DFT results

Crystal & Symmetry & System & Functional & Result \\
\hline
CrVO₃ & R3c & biaxially strained by -0.5% in the (0001) plane & PBEsol & perpendicular strain ε⊥ along the (0001) normal 0.516 % \\
CsSnIBr₂ & P4/mmm & [110] axis strained uniaxially by +2% & PBEsol & strain energy 1.009 meV/atom; uniaxial stress σ (positive in tension) 0.409 GPa \\
ordered AlP₀.₇₅Sb₀.₂₅ & Amm2 & - & GFN1-xTB (tight binding) & cell volume per atom 22.1 Å3/atom \\
Mn₂GaAlGe₂ & P4mm & biaxially strained by -1.6% in the (110) plane & PBEsol & cell volume per atom 14.2 Å3/atom \\